Simulation summary

α-cristobalite SiO2(101) slab bearing 4.9 single silanols (≡Si-OH) per square nanometer of surface, band of the antisymmetric C-H stretch of CH3 bonded to C (12 modes per cell) at the reacting site after the step O-H* + Hf(OiPr)4 → O-Hf(OiPr)3* + iPrOH, 1.6 nm² cell by rev-vdW-DF2 (remark: such values missed their lab check in r2SCAN+rVV10; the product may have lower forms) → intensity-weighted ⟨ν̃_harm⟩ 3011 cm-1